Computed values

r2SCAN+rVV10+SOC gives Ta$_{2}$NbWIr in Fmm2 (remark: doubtful: it includes the strain energy of another functional's geometry) a Ta$_{2}$W$_{2}$Ir–Ta$_{2}$Nb$_{2}$Ir mixing energy (I4/mmm endmembers as reference) of -23.82 meV atom⁻¹.